Computed values

We ran HSE06 on the IrCo2Pt (100) surface (P4/nmm) (t_film = 5.6 Å) (remark: doubtful) and found that its electron work function is 4.90 eV.
When the (0001) surface of Fe3Ni (R-3m) (4.8 Å film) is calculated with HISS, the electron work function is 3.99 eV.
When the Ga2BP3 (010) surface (Cm) (t_film = 5.4 Å) is calculated with LDA (remark: doubtful), the electron work function is 5.74 eV.
When the MoPt3Pd3 (0001) surface (P6_3/m) (t_film = 9.0 Å) is calculated with optB88-vdW, the electron work function is 5.43 eV.